Simulation summary

crystal; symmetry; method; result
LaPd3Zn2; P6/mmm, hexagonal; DFT (r2SCAN); "volume-normalised absorption cross-section of a small spherical particle in water over 400–700 nm 20 μm²/μm³; volume-normalised absorption cross-section of a small spherical particle in water over 700–1350 nm 4.3 μm²/μm³"
Hg3USe2Cl6; C2/m; r²SCAN+rVV10 shifted to the HSE06 gap; "refractive index at 589 nm for light polarized nearly perpendicular to the ab plane 2.01; nb(589 nm) 2.19; refractive index for 589 nm light polarised at an angle of 4° to the a-axis 2.35"
SrThI6; C2/c, monoclinic; r²SCAN+rVV10; "number of electrons in occupied 6d states per Th atom 2.3; number of electrons in occupied 5f states per Th atom 0.6; barycentre of the filled part of the Th 5f band referenced to the valence band edge Ev -0.74 eV; number of electrons in occupied 5p states per I atom 5.4; barycentre of the filled part of the I 5p band referenced to the valence band edge Ev -1.14 eV"
Pt12AgGa3; P4/mmm, tetragonal; DFT (r2SCAN); volume 15 Å³/atom
La2Pd12As7; P-3; DFT (r2SCAN); "Bader volume averaged over La sites 21.2 Å3; Bader volume averaged over Pd sites 17.0 Å3; Bader volume averaged over As sites 16.9 Å3"
MgGaGe; R-3m; DFT (r2SCAN); "ε2^inter(3 eV) 19; ε2^inter(5 eV) 4.7"
Sc5TiZn6; Cmmm, orthorhombic; DFT (r2SCAN); ΔHf -0.4 eV atom⁻¹
ZrCuIn; P-62m; DFT (r2SCAN); volume 18 Å³/atom
SnGeTe2; Pnma, orthorhombic; r²SCAN+rVV10 shifted to the HSE06 gap; "calculated excess of the optical onset over the energy gap 0.39 eV; direct absorption onset at α = 10 μm⁻¹ 1.67 eV; optical absorption coefficient for vertical transitions at a wavelength of 589 nm 29 per μm; ideal solar conversion efficiency of a 0.5 micron thick PV cell without phonon-assisted absorption 14.2 %"
KCa2(HPO4)(H2PO4)3·2H2O; P1, triclinic; r²SCAN shifted to the HSE06 gap; "direct absorption onset at α = 1 μm⁻¹ 8.18 eV; calculated excess of the optical onset over the energy gap 0.96 eV; direct absorption onset at α = 10 μm⁻¹ 9.01 eV; optical absorption coefficient for vertical transitions at a wavelength of 589 nm 0.00 per μm; ideal solar conversion efficiency of a 0.5 micron thick PV cell without phonon-assisted absorption 0.0 %"
Tl2CaUSe4; P2/m, monoclinic; r²SCAN+rVV10; "hull distance 8 meV/atom; E_coh per atom 4.32 eV atom⁻¹; D_calc 7.11 g/cc; DFT+SOC formation energy -1.313 eV atom⁻¹"
LiYPt2Ga2; P-3m1, trigonal; DFT (r2SCAN); "Pt–Ga nearest-neighbor distance 2.51 Å; Li–Ga nearest-neighbor distance 2.77 Å; Y–Pt nearest-neighbor distance 3.08 Å"
TmPdIn; P-62m, hexagonal; DFT (r2SCAN); g(EF) 0.68 per eV per atom
Ca2NpVO6; P21/c; hybrid DFT (HSE06); calculated smallest valence-to-conduction band separation at the same k-point 2.09 eV
FeRh4Ge2; R-3m, rhombohedral; DFT (r2SCAN); "ε2^inter(0.5 eV) 21; ε2^inter(0.75 eV) 32; ε2^inter(1 eV) 27; ε2^inter(1.25 eV) 26; ε2^inter(1.5 eV) 25; ε2^inter(2 eV) 26"
Na6NiCl8; Fm-3m, cubic; r²SCAN+U; electron band mass 10.00 m₀
C12H14MoO3Si; P-1; r²SCAN+rVV10; "effective mass mn* for electrons 13° away from the a axis 2.6 m₀; me* at 16° from the (010) plane normal 7.5 m₀; effective electron mass at 6° to the ab-plane normal 34 m₀"
La4YSc3Se8; R-3m, rhombohedral; DFT (r2SCAN); "width of the energy range where the principal components of Re ε differ in sign 0.00 eV; ⟨ε2^inter⟩ (800–2500 nm) 7.1"
Cd2PdNpO6; C2/m; r²SCAN+U; "Bader volume averaged over Cd sites 15.2 Å3; Bader volume averaged over Pd sites 17.5 Å3; Bader volume averaged over Np sites 14.2 Å3; Bader volume averaged over O sites 12.8 Å3"
CsCe2Br7; Pnma, orthorhombic; r²SCAN+U; "electron DOS mass mde 19 m₀; effective density of states for electrons at T = 300 K 2e+21 per cm³; separation between the lowest conduction band and the next one of the same spin 0.00 eV; energy separation to the opposite-spin conduction band minimum 0.86 eV; density of states effective mass of holes 14 m₀; NV (300 K) 1.4e+21 per cm³"
BaS; P63/mmc; r²SCAN+rVV10; Ba–S nearest-neighbor distance 3.18 Å
ScZnIn; P6_3/mmc, hexagonal; DFT (r2SCAN); ΔHf -0.4 eV atom⁻¹
La6BiO12; R-3, rhombohedral; DFT (r2SCAN); density of states at the Fermi energy including spin-orbit interaction 0.52 per eV per atom
Ca2ZnIn; P4/mmm; DFT (r2SCAN); g(EF) 0.40 per eV per atom